{"compound": "iron orthotantalate", "space_group": "I4_1/a", "method": "r2SCAN meta-GGA", "shear modulus [GPa]": 51.4, "Young's modulus (Y) [GPa]": 143}
{"compound": "Nb2Cd4O9", "space_group": "P-3c1", "method": "r2SCAN meta-GGA", "shear modulus [GPa]": 43, "Young's modulus (Y) [GPa]": 117}
{"compound": "Ru3Tc", "space_group": "P6_3/mmc", "method": "r2SCAN meta-GGA", "shear modulus [GPa]": 206, "Young's modulus (Y) [GPa]": 514}
{"compound": "Mn2FeNiB4", "space_group": "Pmma", "method": "r2SCAN meta-GGA", "shear modulus [GPa]": 167, "Young's modulus (Y) [GPa]": 404}